Eu₃TaAs₃O (Pnma, No. 62) | r2SCAN+rVV10 | number of 5d electrons per europium atom in filled states 1.4 | centre of gravity of the occupied Eu 5d states with respect to the Fermi energy -3.94 eV | number of 4f electrons per europium atom in filled states 6.8 | centre of gravity of the occupied Eu 4f states with respect to the Fermi energy -0.33 eV | number of 5d electrons per tantalum atom in filled states 3.5 | centre of gravity of the occupied Ta 5d states with respect to the Fermi energy -3.83 eV
Li₃PuTi₂S₆ (C2/m, No. 12) | r2SCAN | number of 6d electrons per plutonium atom in filled states 2.3 | number of 5f electrons per plutonium atom in filled states 5.3 | centre of gravity of the occupied Pu 5f states with respect to the Fermi energy -1.02 eV | number of 3d electrons per titanium atom in filled states 2.6 | centre of gravity of the occupied Ti 3d states with respect to the Fermi energy -2.82 eV | number of 3p electrons per sulfur atom in filled states 4.8
Sr3Zn9In2 (Immm) | r2SCAN | number of 3d electrons per zinc atom in filled states 10 | centre of gravity of the occupied Zn 3d states with respect to the Fermi energy -7.47 eV | number of 5s electrons per indium atom in filled states 1.6 | centre of gravity of the occupied In 5s states with respect to the Fermi energy -5.67 eV | number of 5p electrons per indium atom in filled states 3.3 | centre of gravity of the occupied In 5p states with respect to the Fermi energy -2.78 eV
Ca₂Cu₃In₅ (Cmc2₁, No. 36) | r2SCAN | number of 3d electrons per copper atom in filled states 9.8 | centre of gravity of the occupied Cu 3d states with respect to the Fermi energy -3.15 eV | number of 5s electrons per indium atom in filled states 1.3 | centre of gravity of the occupied In 5s states with respect to the Fermi energy -5.48 eV | number of 5p electrons per indium atom in filled states 2.5 | centre of gravity of the occupied In 5p states with respect to the Fermi energy -2.74 eV
C₁₇H₁₃BF₂N₂O (P-1, No. 2) | r2SCAN+rVV10 | number of 2p electrons per oxygen atom in filled states 4.5 | mean energy of the filled oxygen 2p states measured from the valence band edge -5.12 eV | number of 2p electrons per nitrogen atom in filled states 3.5 | mean energy of the filled nitrogen 2p states measured from the valence band edge -4.98 eV | number of 2p electrons per fluorine atom in filled states 5.5 | mean energy of the filled fluorine 2p states measured from the valence band edge -5.02 eV
TiPd₂Au₆ (C2/m, No. 12) | r2SCAN | number of 3d electrons per titanium atom in filled states 2.7 | centre of gravity of the occupied Ti 3d states with respect to the Fermi energy -2.59 eV | number of 4d electrons per palladium atom in filled states 9.4 | centre of gravity of the occupied Pd 4d states with respect to the Fermi energy -2.89 eV | number of 5d electrons per gold atom in filled states 9.7 | centre of gravity of the occupied Au 5d states with respect to the Fermi energy -4.61 eV
VCrP2 (Pmc21) | r2SCAN | number of 3d electrons per vanadium atom in filled states 4.0 | centre of gravity of the occupied V 3d states with respect to the Fermi energy -2.10 eV | number of 3d electrons per chromium atom in filled states 5.0 | centre of gravity of the occupied Cr 3d states with respect to the Fermi energy -2.48 eV | number of 3p electrons per phosphorus atom in filled states 3.8 | centre of gravity of the occupied P 3p states with respect to the Fermi energy -3.80 eV
NbPt₄Zn₃ (P4/mmm, No. 123) | r2SCAN | number of 4d electrons per niobium atom in filled states 4.2 | centre of gravity of the occupied Nb 4d states with respect to the Fermi energy -2.77 eV | number of 5d electrons per platinum atom in filled states 9.2 | centre of gravity of the occupied Pt 5d states with respect to the Fermi energy -3.69 eV | number of 3d electrons per zinc atom in filled states 10 | centre of gravity of the occupied Zn 3d states with respect to the Fermi energy -7.50 eV